Calculated properties

IrMnSc (No. 74)
functional: PET-OMat-S (machine-learned potential)
remark: doubtful: it relaxed to a cell whose proportions differ from the given one's by over 8%
lowest optical phonon at the zone centre (negative if imaginary): 98.11 cm⁻¹

Ir2MgGe2 (No. 59)
functional: DFT-PBEsol
lowest optical phonon at the zone centre (negative if imaginary): 39.60 cm⁻¹

Zr2N2O (No. 139)
functional: DFT-PBEsol
lowest optical phonon at the zone centre (negative if imaginary): 161.4 cm⁻¹
mean electronic relative permittivity: 5.951
long-wavelength refractive index (mean over directions): 2.439

Zr3CN2 (No. 194)
functional: PET-OMat-S (machine-learned potential)
lowest optical phonon at the zone centre (negative if imaginary): 73.55 cm⁻¹

C10H6Cl2N2S2 (No. 2)
functional: r2SCAN+D3(BJ)
lowest optical phonon at the zone centre (negative if imaginary): 49.98 cm⁻¹

K2S3 (No. 36), +2.4% axial strain in the [100] direction
functional: DFT-PBEsol
lowest optical phonon at the zone centre (negative if imaginary): 61.85 cm⁻¹

ZnHfMg (No. 129)
functional: PET-OMat-S (machine-learned potential)
lowest optical phonon at the zone centre (negative if imaginary): 87.03 cm⁻¹

Zn3BeTe3S (No. 160)
functional: DFT-PBEsol
lowest optical phonon at the zone centre (negative if imaginary): 60.31 cm⁻¹